Calculated properties

## WSiC2 (space group P3m1)
DFT-PBE results
remark: doubtful: it includes the strain energy of another functional's geometry
enthalpy of formation: 0.2 eV per atom

## NiCu4Al7 (space group Pmmm)
DFT-PBE results
enthalpy of formation: -0.2 eV per atom

## Ba₁₀InAl₁₀Bi (space group Pmm2)
r2SCAN+SOC results
remark: doubtful: it includes the strain energy of another functional's geometry
enthalpy of formation: -0.4 eV per atom

## SnP (space group I4mm)
DFT (LDA) results
enthalpy of formation: -0.1 eV per atom

## NbMo3S7Se (space group P3m1)
PBE+D3(BJ) results
enthalpy of formation: -1.0 eV per atom

## HfMo₂N₃ (space group P6₃/mmc)
DFT (LDA) results
remark: doubtful: it includes the strain energy of another functional's geometry
enthalpy of formation: -1.3 eV per atom

## Sb₂Sn₂O₇ (space group Fd-3m)
RPBE results
remark: doubtful: it includes the strain energy of another functional's geometry
enthalpy of formation: -1.2 eV per atom

## PbLaV₂O₅ (space group P4/mmm)
DFT-PBEsol results
enthalpy of formation: -2.3 eV per atom

## C15 TaV₂
DFT-PBE results
enthalpy of formation: -0.1 eV per atom

## PdAuSn₄Sb₄ (space group C222)
MACE-MPA-0 (machine-learned potential) results
enthalpy of formation: -0.1 eV per atom

## B₄PAs₂Sb (space group R3m)
PET-MAD-S 1.6 (machine-learned potential) results
enthalpy of formation: 0.0 eV per atom

## In₂GaTe₂S₂ (space group Pm)
PBE+D3(BJ) results
enthalpy of formation: -0.3 eV per atom